Simulation summary

We ran PBEsol on HSE06 geometries on the model's only In atom bonded to four O in the amorphous InGaZnO4 in a stack of a-SiO₂-coated a-InGaZnO₄ (model structure 2) (remark: atoms' shifts narrowly missed their lab check; one small model of the interface) and found that its In 3d binding energy shift without final-state screening, with zero at the mean line inside the amorphous InGaZnO₄ film is 0.21 eV.
We ran PBEsol on HSE06 geometries on the model's only In atom bonded to four O in the amorphous InGaZnO4 in a stack of all-amorphous HfO₂-on-InGaZnO₄ stack (remark: atoms' shifts narrowly missed their lab check; one small model of the interface) and found that its In 3d binding energy shift without final-state screening, with zero at the mean line inside the amorphous InGaZnO₄ film is 0.21 eV.